Computed values

Q: What does rev-vdW-DF2 give for solid Ti(C12H28N2Si2)2 (C12H28N2Si2 has SMILES C[Si](C)(C)[N-]C1CCCCC1[N-][Si](C)(C)C) (molecular crystal, space group P31, 3 formula units per primitive cell, hypothetical, built from the Zr analogue's crystal structure with Zr swapped out)?
A: The mean Ti–N bond distance is 1.932 angstrom, the nearest H–H distance between neighbouring molecules is 2.10 angstrom, the minimum intermolecular C–H distance is 2.83 angstrom and the nearest C–C distance between neighbouring molecules is 3.65 angstrom.

Q: What does rev-vdW-DF2 give for solid Ti(C10H24N2P)2(NMe2)2 (C10H24N2P has SMILES CN(C)P(=[N-])(C(C)(C)C)C(C)(C)C) (molecular crystal, space group P21/c, 4 formula units per primitive cell)?
A: The mean Ti–N bond distance is 1.907 angstrom, the nearest H–H distance between neighbouring molecules is 2.16 angstrom, the minimum intermolecular C–H distance is 2.84 angstrom and the nearest C–C distance between neighbouring molecules is 3.52 angstrom.